[DD-RSH-CAM] Zn4SeS3 (P-43m), Ir on Zn's site, an ordered alloy (remark: spin-orbit coupling matters here, and is left out; less sure for a partly filled d or f shell): ε(+2/+1) − E_v = 0.52 eV, E_c − ε(+2/+1) = 3.18 eV, ε(+1/0) − E_v = 1.12 eV, E_c − ε(+1/0) = 2.59 eV, ε(0/-1) − E_v = 2.84 eV, E_c − ε(0/-1) = 0.87 eV